Within DFT-HSE06, a Cr atom occupying an Al lattice site in wurtzite AlN (charge +1, spin 1, about C3v symmetry, nucleus: N with 1 Cr at 1.86 Å and 3 Al at 1.93 to 1.94 Å, 1.86 Å from the atom with the most spin, mean of 3 alike) is found to have a smallest-magnitude principal value of the ¹⁴N hyperfine tensor of -2.41 MHz, a ¹⁴N HFC principal value A<sub>ii</sub> (second largest in magnitude) of -3.19 MHz, a largest-magnitude principal component of the nitrogen-14 hyperfine interaction of -6.39 MHz and a core-polarization contribution to the ¹⁴N isotropic hyperfine coupling constant of 0.76 MHz.